HSE06 (relaxed in HSE06) + transition-state theory with r2SCAN prefactors predicts that H_i defect in amorphous In-Ga oxide, cation ratio In:Ga = 3:1 (180-atom model no. 3) (remark: a learned potential made the glass; the activation energy is too high, to judge by measurements) has an Ea(D) of the defect (q = +1, 100–400 °C) of 1.17 eV and a log₁₀(D₀ / cm² s⁻¹) for charge state +1, 100–400 °C of -1.3.